{"formula": "bare amorphous InGaZnO4", "case": "surface O atom (bonded to Ga, and to Si of the adsorbate; 0.4 Å above the adsorbate-free surface's top heavy atom) beside reacted trisilylamine (split into H8NSi3 (on O and Zn) and H (on Ga)), coverage 0.86 per nm²", "xc": "r²SCAN+rVV10", "remark": "one small patch, and a learned potential made the glass; other products may be lower", "bonded O–Ga distance [Å]": 1.82, "surface–adsorbate O–Si bond length [Å]": 1.59}